DFT results

Calculations on substitutional Hg on the Mg site (Hg$_{Mg}$) in MgO (charge +2, spin 1, about Oh symmetry, nucleus: Mg with 6 O at 2.05 to 2.16 Å, 3.05 Å from the atom with the most spin, mean of 12 alike) with r2SCAN on HSE06 geometries (remark: the sign means little, as η is near 1) yield an e²qQ/h for ²⁵Mg of 2.36 MHz. With HSE06, we obtain for the Mg-Zn pair (Mg$_{In}$–Zn$_{In}$) in bixbyite In$_{2}$O$_{3}$ (charge -1, spin 1/2, on the In site with 6 O at a mean 2.18 Å and the In site with 6 O at a mean 2.19 Å, about C1 symmetry, nucleus: Mg with 6 O at 2.10 to 2.18 Å, part of the defect, 2.18 Å from the atom with the most spin) (remark: this charge is never the stable one) an e²qQ/h for ²⁵Mg of 5.79 MHz, a η$_{EFG}$ of 0.33, a Voronoi spin population of the atom of -0.005 electrons, a s-orbital spin population in the atom's PAW sphere of -0.001 electrons and a p contribution to the site's PAW-sphere spin magnetisation of -0.001 electrons. With PBEsol on HSE06 geometries, we obtain for Mg on Si's site next to P on Si's site in β-Si3N4 (P63/m) (charge +1, spin 1, about C1 symmetry, nucleus: Mg with 4 N at 1.91 to 1.98 Å, part of the defect, 1.98 Å from the atom with the most spin) an e²qQ/h for ²⁵Mg of 3.66 MHz and a Voronoi spin population of the atom of -0.001 electrons. With PBEsol on HSE06 geometries, we obtain for the Li-Mg pair (Li$_{Ga}$–Mg$_{Ga}$) in GaN (charge -1, spin 1, about Cs symmetry, nucleus: Mg with 4 N at 2.02 to 2.05 Å, part of the defect, 2.04 Å from the atom with the most spin) an e²qQ/h for ²⁵Mg of 5.18 MHz and a Voronoi spin population of the atom of 0.005 electrons.